1. monoclinic HfO2 in P21/c, C on O's site next to interstitial H, on the O site with 4 Hf neighbours at a mean 2.20 Å, net spin 1 μB at charge 0 and 0 μB at charge -1, in a metastable form at charge 0: DD-r2SCAN (remark: one charge is never the lowest (negative U); such values missed their lab check) Franck–Condon shift dFC in charge state 0, from the geometry of charge state -1 1.07 eV, S (q = 0, from the q = -1 geometry) 28, effective phonon energy at charge 0, 0/-1 configuration coordinate 32 meV, Franck–Condon shift dFC in charge state -1, from the geometry of charge state 0 1.11 eV, S (q = -1, from the q = 0 geometry) 28, effective phonon energy at charge -1, 0/-1 configuration coordinate 34 meV